Calculations on trigonal Al₂BN₃ (space group #156) (P = 2 GPa) with DFT (r2SCAN) yield a computed electronic band gap of 5.0 eV. Calculations on rhombohedral Tl₃SbTe₃ (space group #160) (applied [11̄00]–[0001] shear of +1.5%) with DFT-PBE yield an average electron effective mass of 0.20 m₀. With PBE+U, we obtain for orthorhombic manganese niobium vanadium oxide Mn₂NbVO₇ (space group #46) an E_f of -2.4 eV per atom. Calculations on tetragonal intermetallic ScHfCu₂ (space group #123) (+1% [100] uniaxial strain) with DFT (LDA) yield a density of states N(E) averaged over approximately EF ± 0.2 eV of 1.056 states/eV per atom, a strain energy Es of 0.175 meV/atom and a stress along the uniaxial loading direction (positive for tension) of 0.466 GPa. With rev-vdW-DF2, we obtain for AlBNSb (space group P3m1) an E_f of 0.1 eV per atom. With DFT-PBE, we obtain for monoclinic lead titanium tin oxide Pb₃Ti₂SnO₉ (space group #6) (+1.6% strain along the [010] axis, no transverse cell relaxation) an average electron effective mass of 1.47 m₀. With PBE+D3(BJ), we obtain for hexagonal WSSe (space group #187) (-2% biaxial strain parallel to (0001)) a wavenumber of the lowest-lying optical phonon at the Brillouin zone centre (negative if imaginary) of 29.02 cm⁻¹, a ⟨ε∞⟩ of 12.58 and a long-wavelength refractive index n∞ averaged over polarisation directions of 3.547. Calculations on monoclinic Sn₄Si₄C₅Ge₃ (space group #6) (-1.5% biaxial strain parallel to (100)) with PET-OMat-S (machine-learned potential) yield a strain energy Es of 4.417 meV/atom and a ⟨σ∥⟩ (tension positive) of -2.792 GPa. With PBE+D3(BJ), we obtain for monoclinic In₅Ga₃Te₃Se₅ (space group #8) (-1% [010] uniaxial strain) a maximum first-shell Te–neighbour separation r_max of 2.818 Å and a ⟨ε⊥⟩ of 0.253 %. Calculations on trigonal Re₂SSe₃ (space group #164) with DFT-PBE yield a density of states N(E) averaged over approximately EF ± 0.4 eV of 0.682 states/eV per atom. Calculations on tetragonal zirconium titanium oxide ZrTi₃O₈ (space group #115) (-2.4% biaxial strain parallel to (001)) with DFT (r2SCAN) yield a computed electronic band gap of 2.7 eV. With DFT-PBEsol, we obtain for orthorhombic SnGeSi (space group #25) (-0.75% [001] uniaxial strain) a density of states N(E) averaged over approximately EF ± 0.4 eV of 0.108 states/eV per atom, a strain energy Es of 0.264 meV/atom and a stress along the uniaxial loading direction (positive for tension) of -0.498 GPa. Calculations on cubic intermetallic MgMn (space group #221) (cell parameters taken from LiMg) with MACE-MPA-0 (machine-learned potential) (remark: without LO-TO splitting) yield a maximum zone-center phonon frequency (no LO-TO splitting) of 170 cm⁻¹. With MS2, we obtain for hexagonal tantalum molybdenum arsenide TaMo₃As₄ (space group #187) (+2% strain along the [0001] axis, no transverse cell relaxation) a computed electronic band gap of 0.0 eV. With PET-MAD-S 1.6 (machine-learned potential), we obtain for B2 MgAu an E_f of -0.6 eV per atom. With DFT-PBE, we obtain for pre-perovskite PTO (space group #87) an average electron effective mass of 1.09 m₀. With SevenNet-0 (machine-learned potential), we obtain for orthorhombic magnesium scandium yttrium oxide MgScYO₄ (space group #39) (P = 12 GPa) a cell volume per atom of 11 Å³ per atom. Calculations on RbAgF3 (space group Pm-3m) (started as I4/mcm) with SevenNet-0 (machine-learned potential) yield a polycrystalline shear modulus in the Voigt-Reuss-Hill approximation of 12.65 GPa, a Hill Young's modulus EH of 34.47 GPa, an elastic modulus C11 of 69.09 GPa, an elastic modulus C12 of 28.12 GPa, an elastic modulus C44 of 9.06 GPa and a relative energy E_rel (reference: Pm3̄m structure) of 0.00 meV/atom. Calculations on Ge3Si5 (space group Cmm2) (-1.6% uniaxial strain along [010]) with DFT (r2SCAN) yield a maximum first-shell Si–neighbour separation r_max of 2.396 Å and a ⟨ε⊥⟩ of 0.305 %. With PBE+U, we obtain for orthorhombic manganese rhodium oxide Mn₃Rh₂O₈ (space group #64) a maximum local spin moment of 4.150 Bohr magnetons. Calculations on trigonal GaAlNP (space group #156) with PET-MAD-S 1.6 (machine-learned potential) yield a wavenumber of the lowest-lying optical phonon at the Brillouin zone centre (negative if imaginary) of 146.2 cm⁻¹. Calculations on cubic copper chromium vanadium sulfide CuCr₄VS₈ (space group #216) with SevenNet-l3i5 (machine-learned potential) (remark: not the ground state) yield a polycrystalline longitudinal sound velocity of 5.927 km/s, a shear sound speed (polycrystalline) of 2.990 km/s and an elastic-constant Debye temperature TD of 382.3 K. With DFT-PBE, we obtain for trigonal magnesium zinc oxide MgZnO₂ (space group #156) (+1% biaxial strain parallel to (0001)) a cell volume per atom of 12 Å³ per atom. Calculations on monoclinic Cd₄Mn₂Se₃Te₃ (space group #6) with DFT (r2SCAN) (remark: doubtful: it includes the strain energy of another functional's geometry) yield an E_f of -0.7 eV per atom. Calculations on NaCl-type hafnium carbide with AM05 yield a cell volume per atom of 12 Å³ per atom. Calculations on tetragonal aluminum thiophosphate (AlPS₄) (space group #112) (+1% biaxial strain parallel to (001)) with rev-vdW-DF2 yield a wavenumber of the lowest-lying optical phonon at the Brillouin zone centre (negative if imaginary) of 67.77 cm⁻¹. With DFT-PBE, we obtain for hexagonal calcium zirconium iridium silicide CaZrIr₆Si₄ (space group #191) (P = 9 GPa) a unit-cell parameter a of 5.417 Å, a length of lattice vector c of 7.346 Å, a ρ of 12.43 g/cc, an average nearest-neighbour interatomic distance of 2.521 Å, a shortest Si nearest-neighbour distance of 2.391 Å and a maximum first-shell Si–neighbour separation r_max of 2.433 Å. Calculations on trigonal scandium aluminum nitride Sc₂AlN₃ (space group #164) with DFT (LDA) (remark: doubtful: the gap is so narrow that the bands may be inverted) yield a directionally averaged hole effective mass (harmonic mean) of 0.432 m₀. With DFT (r2SCAN), we obtain for hexagonal hafnium germanide Hf₅Ge₃ (space group #193) an E_f of -0.7 eV per atom. With PET-OMAD-S (machine-learned potential), we obtain for cubic Laves phase lanthanum dialuminide (P = 1.5 GPa) a cell volume per atom of 21 Å³ per atom. Calculations on RbKH4N2 (space group Pm) (+0.75% uniaxial strain along [100]) with DFT (r2SCAN) yield an average electron effective mass of 0.44 m₀. Calculations on ZrGe2O6 (space group C222) with DFT (LDA) yield a cell volume per atom of 19 Å³ per atom.